Computed values

When the homogeneous gas-phase protolytic reaction between Sn(CH<sub>3</sub>)<sub>4</sub> and N<sub>2</sub>H<sub>4</sub> producing Sn(NH<sub>2</sub>NH)(CH<sub>3</sub>)<sub>3</sub> and CH<sub>4</sub> is calculated with ωB97X-D3(BJ), the Sn-C distance (reacting bond in the first reactant) is 2.14 Å, the Sn-C Mayer bond order (reacting bond in the first reactant) is 1.02, the Hirshfeld charge on the Sn in the first reactant is 0.52 e, the H-N distance (reacting bond in the second reactant) is 1.02 Å and the H-N Mayer bond order (reacting bond in the second reactant) is 0.99. When the gas-phase insertion reaction of SiHCl with Sn(CH<sub>3</sub>)<sub>4</sub> giving Sn(SiHClCH<sub>3</sub>)(CH<sub>3</sub>)<sub>3</sub> is calculated with ωB97X-D3(BJ), the Sn-C distance (reacting bond in the first reactant) is 2.14 Å, the Sn-C Mayer bond order (reacting bond in the first reactant) is 1.02 and the Hirshfeld charge on the Sn in the first reactant is 0.52 e.